First-principles data

## InSbS4 [Cmmm], on the lattice of InSbSe4
DFT-PBEsol results
remark: doubtful
density of states within about 0.2 eV of the Fermi energy: 0.550 states/eV per atom

## MoAs [I41md, no. 109]
DFT-PBEsol results
density of states within about 0.2 eV of the Fermi energy: 0.707 states/eV per atom
average Fermi velocity: 3.408 10⁵ m/s

## GaCu2ScO4 [P-3m1, no. 164], +0.8% uniaxial strain along [0001]
DFT-PBEsol results
average Poisson strain: -0.286 %

## Mg2RbCsCl6 [P-6m2, no. 187], -3% biaxial strain in the (0001) plane
PBE0@PBE results
computed direct gap Eg,dir: 7.228 eV

## Sn2CSi5 [Cmm2, no. 35], -1.5% uniaxial strain along [010]
revPBE+D3(BJ) results
energy difference ΔE with respect to the unstrained lattice: 1.971 meV/atom
uniaxial stress (tension positive): -2.027 GPa

## SiC [P63/mmc]
DFT-PBE results
density of states within about 0.2 eV of the Fermi energy: 0.104 states/eV per atom

## ordered ZnSe0.25Te0.75 [R3m, no. 160]
DFT-PBEsol results
CBM effective mass: 0.09 m_e

## AlIn2As3 [C222, no. 21]
PET-OMAD-S+D3(BJ) (machine-learned potential) results
G_Hill: 26.55 GPa
aggregate Young's modulus Y (VRH): 69.79 GPa
highest Γ-point phonon frequency of the simulation cell: 346.2 cm-1
total-energy difference E − E(ordered I-4m2): -3.694 meV/atom

## CdGeTeSe [P-6m2, no. 187]
vdW-DF-C09 results
volume per atom: 34 Å3/atom

## Mg2GeSiO6 [R3, no. 146]
SevenNet-0 (machine-learned potential) results
K0: 176 GPa

## Ni3Co3Mg2C2 [P-4m2, no. 115]
MACE-MPA-0 (machine-learned potential) results
softest optical mode frequency at q = 0 (negative if unstable): 93.00 cm-1

## Si3Ge2Sn [P3m1, no. 156], +1% uniaxial strain along [1-100]
PET-MAD-S 1.6 (machine-learned potential) results
volume per atom: 23 Å3/atom